Simulation summary

HSE06 run on baddeleyite-type hafnium oxide, Lu dopant on a Hf site paired with a W dopant on a Hf site, charge 0, spin 1/2, about C1 symmetry, nucleus: O with 1 W at 1.93 Å and 2 Hf at 2.15 to 2.17 Å, 1.93 Å from the atom with the most spin (remark: the sign means little, as η is near 1) finished: ¹⁷O NQCC = -2.58 MHz, ηQ = 0.92